Q: What does LDA give for Co5IrMoTa (Amm2, #38)?
A: The density of electronic states g(E) within roughly 0.2 eV on either side of the Fermi level is 0.968 states/eV per atom and the maximum spin magnetic moment on a single atom is 0.000 μB.

Task: estimate the PBEsol result for IrCu (P-6m2) (+2.25% biaxial strain in the (0001) plane, other dimensions held).
Answer: density of electronic states g(E) within roughly 0.2 eV on either side of the Fermi level 1.293 states/eV per atom, mean Fermi speed 2.778 10⁵ m/s, energy relative to the unstrained structure 26.12 meV atom⁻¹ and average in-plane stress (σ_xx + σ_yy)/2 (tensile > 0) 13.48 GPa

Task: estimate the PBE result for Al2BiVO6 (R3, #146) (on the lattice of ScBiAl2O6).
Answer: density of electronic states g(E) within roughly 0.2 eV on either side of the Fermi level 0.541 states/eV per atom, near-E_F spin polarization 100 % and maximum spin magnetic moment on a single atom 1.818 μB

Q: What does LDA+SOC give for Sn2CGe (Pmm2)?
A: The density of electronic states g(E) within roughly 0.2 eV on either side of the Fermi level is 0.327 states/eV per atom and the mean Fermi speed is 7.250 10⁵ m/s.